Computed values

Meep, on r2SCAN with the gap of HSE06 predicts that BeZn₂Te₃ [Cc] has an efficiency of one zone of a flat lens at a wavelength of 633 nm of 80 %.
DFT-PBEsol predicts that Ti₅LiN₆ [C2/m] has a shear modulus of 198 GPa and a modulus of elasticity of 477 GPa.
Measurements on NaNiO2 (C2/m) find a density of 4.72 g/cm³ (monoclinic low-temperature form). r2SCAN+U predicts that O'3-NaNiO2 [C2/m] has a calculated density of 4.80 g/cm3 and an energy relative to competing phases of -28 meV atom⁻¹.
DFT-r2SCAN predicts that Zr₂ThGeO₈ [Cm] has an E_f of -3.35 eV/atom.
r2SCAN+U predicts that PdFe₂MgO₆ [R3] has a V/N of 10.3 Å³/atom.
r2SCAN+rVV10 gives AlCd₂CuSe₄ [I4̄2m] a magnetization M of 0.00 μB per atom.
DFT-r2SCAN predicts that BeMgSi₂As₄(1 0 0) surface [I4̄] has a surface energy σ of 0.78 J m⁻².
r2SCAN+U+rVV10 gives Li2VF6 [R-3] a V/N of 10.9 Å³/atom.
DFT-r2SCAN predicts that PbGe₂As₂ [R3̄m] has a transport spin polarization (negative if minority spins dominate) of 0.00 %, a minimum plasma energy ħω_p over all directions of 5.07 eV, a maximum plasma frequency over all directions of 6.38 eV, a ρ0λ of 17.2 10⁻¹⁶ Ω m², a ρ0λ along the optimal transport axis of 14.2 10⁻¹⁶ Ω m² and a product of bulk resistivity and mean free path along the least favourable axis of 19.2 10⁻¹⁶ Ω m².
DFT-r2SCAN predicts that Ca₃Si₈P₁₄ [P2₁/c] has a lattice thermal conductivity κa at 300 K from r2SCAN BTE calculations of 2.82 W m⁻¹ K⁻¹, a lattice thermal conductivity along the b axis at 300 K (BTE, r2SCAN) of 2.24 W m⁻¹ K⁻¹, a lattice thermal conductivity along the c axis at 300 K (BTE, r2SCAN) of 3.75 W m⁻¹ K⁻¹, a MFP below which phonons contribute 50% of κ_lat at 300 K (r²SCAN, BTE) of 45.8 nm, an isotopically pure average lattice thermal conductivity at 300 K (r2SCAN, BTE) of 2.95 W m⁻¹ K⁻¹ and a four-phonon contribution to the total scattering rate of heat-carrying phonons at 300 K (BTE, r2SCAN) of 8.0 %.
r2SCAN, from the optical spectrum predicts that LaB₂C₂ [P4/mbm] has a conduction-electron plasma energy of 4.70 eV.
DFT-HSE06 predicts that V₂SrO₅ [Pmmn] has a phonon mean free path at 50% cumulative lattice thermal conductivity at 300 K (BTE, HSE06) of 23.7 nm and a proportion of heat-carrying phonon scattering due to 4-phonon interactions at 300 K (Peierls-Boltzmann equation, HSE06 hybrid functional) of 6.6 %.
Experiment gives TiBaO3 (P4mm) a formation enthalpy of -394.8 kcal/mol. DFT-HSE06 gives rhombohedral TiBaO₃ an E_f of -3.23 eV/atom.
r2SCAN+U predicts that YNi2ScO7 [Imma] has a B0 of 219 GPa.
r2SCAN+rVV10 gives In₃CuSe₅ [P1] an E_f of -0.61 eV/atom.
DFT-r2SCAN gives V4CrRu [Cmmm] a shear modulus of 109 GPa and a modulus of elasticity of 284 GPa.